First-principles data

formula  space group  case  functional  remark  result
the reaction SiCl* + H* → HCl* + Si* on Ni-terminated δ-Ni2Si(100) (axes b < a < c)  -  -  r²SCAN+rVV10//rev-vdW-DF2  the same calculation in rev-vdW-DF2 missed its lab check  ETS − EIS, with the reactants adsorbed separately as the initial state 1.33 eV
[Ga(C3H4N2)(H2O)5]3+ cation in aqueous media  -  octahedral, singlet, ligand bound by 1 ring N, protonated at ring N; ligand, in any protonation state: imidazole  ωB97M-V/SMD//B3LYP-D4 with no outer waters  -  Ga–N(ring) Wiberg bond index 0.51; Ga–O(H2O) WBI 0.39
amorphous oxide of In and Zn in the atomic ratio 5:1  -  In atom (neighbours O at 2.12, 2.15, 2.16, 2.20, 2.25 and 2.49 Å; nearest metal Zn at 3.04 Å; 5.0 Å from the defect) at an O vacancy (charge +1; the missing O was bonded to 3 In; nearest metals In at 2.1 Å, In at 2.5 Å, In at 2.6 Å, In at 3.1 Å and In at 3.3 Å)  DFT-r2SCAN  a learned potential made the glass; it may ionize in a larger cell; this form is never the stable one in HSE06  s-like net spin within the atom's PAW radius 0.004 electrons; l = 1 projected spin population in the atom's PAW augmentation sphere 0.000 electrons; nd↑ − nd↓ in the atom's PAW sphere 0.000 electrons
IrCp(CO)2 adsorbed on Ir(111)  -  -  rev-vdW-DF2  -  ΔZPVE on adsorption -0.05 eV; sum of net atomic Bader charges over the adsorbate -0.19 e; work function shift on adsorption at 1 adsorbate per 1.61 nm² -0.41 eV; highest harmonic vibrational frequency of the adsorbate 3087 cm-1
antipolar orthorhombic (Pbca) HfO2 doped with 3.12 cat.% Sr, charge-compensated by oxygen vacancies on 1.56% of the O sites  -  clamped to the polar phase's (111) plane at -1% biaxial strain, in its own lowest orientation, one quasi-random Hf31SrO63 cell  DFT (LDA)  not checked against measurements  energy difference from the polar Pca2_1 film, E − E_film(Pca2_1) -21.0 meV per formula unit
Pca2_1 Hf0.5Zr0.5O2:Ge with 3.12% Ge on the cation sublattice and 1.56% uncompensated O vacancies on the O sublattice  -  stress-free, one quasi-random Zr16Hf15GeO63 cell, single domain, axis 1 the long one and 3 along the polarization as counted from fluorite  DFT (LDA)  not checked against measurements  piezoelectric coefficient e33 -1.63 C/m²; piezoelectric coefficient e31 -1.20 C/m²; piezoelectric coefficient e32 -1.56 C/m²; piezoelectric coefficient e15 -0.32 C/m²; piezoelectric coefficient e24 0.72 C/m²
amorphous sp²-bonded BN  -  reaction B-N + H2 → B-H + H-N of one molecule with one B-N bond, at one 1.45 Å bond picked as typical, with the attacked B bonded to 3 N, and the leaving N to 3 B at angles of 116° and 130° to the bond  rev-vdW-DF2 on r²SCAN+rVV10 geometries  not checked against measurements; the glass is a bond-switching model  relative energy ΔE of the reactant complex (free gas + empty glass = 0) 1.26 eV
gas-phase reaction SnMe3I → SnMe2I + Me  -  -  a collision-limit estimate on CCSD(T)//PBE0-D3(BJ)  not checked against measurements  upper bound on log10(k∞/s⁻¹) at 200 °C -12.9; upper bound on log10(k∞/s⁻¹) at 300 °C -7.4; upper bound on log10(k∞/s⁻¹) at 400 °C -3.5
SiMe4 adsorbed on amorphous Al2O3 with 7.2 OH per nm²  -  coverage 0.90 per nm², intact  r²SCAN+rVV10  one small patch, and a learned potential made the glass; the surface is metastable, as it has a lower form  shortest adsorbate-surface C(ads)···H(surf) contact (non-bonded) 2.24 angstrom
cleavage of bromine from surface-bound AlBrI, with AlI and Br both staying adsorbed, on Al3Ta(110) terminated by aluminum  -  -  r²SCAN+rVV10//rev-vdW-DF2  this method puts whole depositions too far uphill; the surface itself rearranges  energy change of the surface reaction, each species adsorbed on its own 0.58 eV
decomposition of chemisorbed or physisorbed AlH2I to surface-bound AlH2 and I on Al/Ir-terminated IrAl(110)  -  -  optB88-vdW//rev-vdW-DF2  the same calculation in rev-vdW-DF2 missed its lab check; the barrier may be far too high, as the path may not begin at the reactant's lowest pose; the saddle is mainly another motion than the bond's breaking  ETS − E(gas-phase reactant) -2.91 eV
the 180° domain wall on (10-10) in wurtzite Al0.500Mg0.250Ti0.250N  -  the zigzag inversion boundary IDB*, one random arrangement of 216 sites  HSE06 on r²SCAN+rVV10 geometries  not checked against measurements  γDW 157 mJ/m²; mean ΔEDW,mig (flat wall, single step) 273 mJ/m²
Pca2_1 ZrO2 (111) slab in vacuum (5 cation layers)  -  polar axis c, at -3% biaxial strain, bare, faces named by its polarization as cut  r²SCAN+rVV10  not checked against measurements  E_rel of the parent bulk at equal strain (ref. unstrained bulk m-phase, P21/c) 114.3 meV per cation
α-cristobalite SiO2(101) surface with 4.9 single silanols/nm²  -  etch step (*O)3Si(CH3) + HCl(g) → (*O)3SiCl + CH4(g) (HCl replacing CH3), 1.63 nm² cell  transition-state theory on HSE06-D3(BJ)//r²SCAN+rVV10 with a CCSD(T) cluster correction  r2SCAN+rVV10 missed its lab check on barriers  log10 of the rate of passage through the TS in s⁻¹ per free site from the gas-phase reactant at 1 Torr and 25 °C -30.0; log10 of the rate of passage through the TS in s⁻¹ per free site from the gas-phase reactant at 1 Torr and 250 °C -15.9; log10 of the rate of passage through the TS in s⁻¹ per free site from the gas-phase reactant at 1 Torr and 600 °C -8.3; log10 of the forward rate constant (s⁻¹) at 25 °C, starting from the adsorbed reactant -26.2; log10 of the forward rate constant (s⁻¹) at 250 °C, starting from the adsorbed reactant -9.6; log10 of the forward rate constant (s⁻¹) at 600 °C, starting from the adsorbed reactant -0.7
hydroxylated (-111) face of monoclinic-phase HfO2 bearing 2.3 terminal and 2.3 bridging OH groups per square nanometer  -  surface O atom (bonded to 3 Hf; 1.2 Å below the surface's top heavy atom; one of 3 alike)  PBEsol ΔSCF on r²SCAN+rVV10 geometries  its lab check passed, but had no case like this  binding energy Eb of the oxygen 1s level with respect to the vacuum level on a scale anchored to one measured peak 535.28 eV; ΔEB(O 1s) relative to the substrate line -0.07 eV
gas-phase dissociative electron attachment e⁻ + disilazane → SiH3NH⁻ + SiH3  -  -  ωB97M-V//ωB97X-D3(BJ)  not checked against measurements  thermodynamic energy threshold E_thr at 0 K 2.67 eV
otherwise H-covered Ge(110)  -  gain peak (mostly the Ge-H stretch of GeH bonded to three Ge) in the infrared difference spectrum (after less before, reacting groups only, field normal to the surface, 20 cm-1 line width) of the step PH3(g) → PH2* + H* (at two bonded surface atoms (bare Ge and bare Ge)), 1.4 nm² cell  r²SCAN+rVV10  not checked against measurements; this method's intensities are noisy on Si and Ge, and weak ones by twofold or more; the product may have lower forms  IR band strength gained per cell, quoted for a single line with the same peak height 26 km/mol
pristine copper (111) substrate  -  Zr atom (bonded to 4 Br, and to 3 Cu of the surface) of intact adsorbed ZrBr4, coverage 1.14 per nm²  r²SCAN ΔSCF on r²SCAN+rVV10 geometries  not checked against measurements; less sure for a transition metal in a compound  Zr 3d5/2 CLS relative to Zr coordinated to 4 Br in an isolated ZrBr4 molecule, with the pre-adsorption surface work function added -3.49 eV; initial-state component of the Zr 3d5/2 XPS chemical shift with respect to Zr coordinated by 4 Br in gaseous ZrBr4, after addition of the adsorbate-free substrate's work function -0.43 eV; Zr 3d5/2 binding-energy shift due to final-state effects, relative to zirconium bonded to 4 bromine atoms in gaseous ZrBr4, after adding the work function of the surface without adsorbates -3.06 eV
isolated neutral Cr–Cu atom pair  -  lowest electronic state found, classical scattering by the repulsive part of the potential, by centre-of-mass energy  scalar-relativistic ωB97M-V  not checked against measurements  momentum-transfer cross section at 100 eV 3.25 Å²; momentum-transfer cross section at 300 eV 1.97 Å²; momentum-transfer cross section at 1000 eV 1.05 Å²; momentum-transfer cross section at 3000 eV 0.552 Å²
an N vacancy near the interface of Si3N4 on the polar faces of GaN  -  3.3 Å into the GaN from interface 2, the N face, (000-1), of GaN against Si3N4, at a site bonded to 4 Ga  TASK  one site in one model; the same calculation in HSE06 missed its lab check  defect effective U parameter centered on charge state +2 -0.11 eV; defect effective U parameter centered on charge state +1 2.39 eV; defect effective U parameter centered on charge state 0 0.06 eV
C2H5* → CH3* + CH2* on Mo(110)  -  -  rev-vdW-DF2  this method missed its lab check  energy barrier for the surface reaction from the adsorbed initial state 1.25 eV
amorphous phase of In-Ga-Zn-O with 2:2:1 cation stoichiometry  -  Zn atom (bonded to 4 O at 1.89 to 2.02 Å), defect-free, quenched sample 3  HSE06 on r²SCAN geometries  such values missed their lab check; a learned potential made the glass  ⁶⁷Zn C_Q -26.6 MHz
adsorbed W2 cluster on otherwise adsorbate-free wurtzite ZnO(10-10)  -  lowest form found, unreacted with the surface  HSE06+D3(BJ)//r²SCAN+rVV10  the same calculation in r2SCAN+rVV10 missed its lab check; rests on an intact structure that is metastable against reacting with the surface  Eb/n relative to isolated adatoms (positive = attractive) 1.48 eV; energy required to detach a single atom from the cluster onto the bare surface as an isolated adatom 2.95 eV; Eb/n relative to isolated gas-phase atoms (positive = bound) 4.22 eV
gaseous SnF3Cl⁺  -  doublet, cation of: chlorotrifluorotin  ωB97X-D3(BJ)  -  tin–fluorine distance (centre to ligand) 1.850 angstrom; R_Sn–Cl 2.548 angstrom; smallest angle subtended at tin by its chlorine and fluorine neighbours 94 deg; widest angle at tin between Sn–Cl and Sn–F bonds 101 deg; minimum F-Sn-F angle 117 deg; widest F–Sn–F angle 119 deg
CCC(C)O* → CCCC* + O* on Ru(10-11)  -  -  r²SCAN+rVV10//rev-vdW-DF2  not checked against measurements  energy change of the surface reaction, each species adsorbed on its own -0.64 eV
amorphous phase of In-Ga-Zn-O with 10:1:1 cation stoichiometry  -  O atom (of a hydroxyl; neighbours Zn at 2.12 Å (which has 4 O), In at 2.19 Å (5 O), In at 2.20 Å (6 O); H at 0.982 Å; 0.98 Å from the defect) at interstitial H (charge +1; as a hydroxyl; nearest metals In at 2.5 Å, In at 2.6 Å, Zn at 2.8 Å, In at 3.1 Å and Ga at 3.3 Å), 1 eV broadening, energy scale calibrated to ZnO's measured peak  r²SCAN with half a core hole  not checked against measurements; a learned potential made the glass  oxygen K-edge photoabsorption cross section at peak 1 of 3 0.95 Mb; X-ray absorption cross-section σ at the 2nd of 3 O K-edge peaks 1.24 Mb; O K-edge absorption cross section at the 3rd of 3 peaks 1.15 Mb
Pca2_1 Hf0.5Zr0.5O2 (101) slab in vacuum (8 cation layers)  -  polar axis c, Hf and Zr in alternate planes, in-plane lattice relaxed, with areas as cut, with 1 × (OH⁻ added on the positive face and H⁺ added on the negative face) per 37 Å² cell  r²SCAN on r²SCAN+rVV10 geometries  not checked against measurements  surface energy (mean of both faces, relative to the crystal and free H2O at 0 K) 1.19 J/m^2; energy with respect to the bulk monoclinic (P21/c) phase and isolated H2O at 0 K 395.4 meV per cation; ΔE_bulk of the parent phase relative to the m-phase (P21/c) 54.6 meV per cation
a parallel bilayer of SnS2 on H-MoTe2 with its upper layer shifted 1/6 of the cell's long diagonal from AbA AbC stacking  -  sites lettered from the bottom, anions in capitals, strained to a common lattice, AbA BcA is at 1/3  r²SCAN+rVV10  not checked against measurements; rough, as the gap is nearly or fully closed  E − E(AbA BcA) 55.28 meV per unit cell; vertical distance between the nearest atomic planes of adjacent layers 3.681 angstrom; potential step (top vacuum minus bottom vacuum) -60.6 mV
an isolated pair of neutral La and Ta atoms  -  lowest electronic state found, spin-unrestricted  scalar-relativistic LDA  unlike r2SCAN's  net number of unpaired electrons at 1.5 Å 2; net number of unpaired electrons at 1.6 Å 2; net number of unpaired electrons at 1.8 Å 2
diamond cubic Si  Fd-3m  Cd on Si's site, in its lowest form at each charge  DFT-HSE06  the spin is unsure  donor level (+1/0) above Ev 0.20 eV; pressure derivative of the (+1/0) level position above the valence-band maximum -6 meV/GPa; pressure coefficient of the (+1/0) transition level relative to the conduction band, as depth below the CBM -12 meV/GPa
reaction Ta(N(CH3)2)2(NH2)* + H* → Ta(N(CH3)2)(NH2)* + HN(CH3)2* on N-terminated ε-TaN(10-11)  -  -  harmonic transition-state theory on r²SCAN+rVV10//rev-vdW-DF2  the same calculation in rev-vdW-DF2 missed its lab check on barriers; the saddle is only one stage's, and another may be higher; DFT didn't follow the whole path  base-10 logarithm of the per-site forward rate constant in s⁻¹ at 200 °C and unit coverages -14.0; base-10 logarithm of the per-site forward rate constant in s⁻¹ at 300 °C and unit coverages -9.2; base-10 logarithm of the per-site forward rate constant in s⁻¹ at 400 °C and unit coverages -5.7; log10 of the reverse reaction rate per site in s⁻¹ at unit coverages and 300 °C -2.8
LuCu4Al8  I4/mmm  r2SCAN structure  r²SCAN + spin-orbit coupling  -  Fermi velocity averaged over the Fermi surface 6.98 ×10⁵ m/s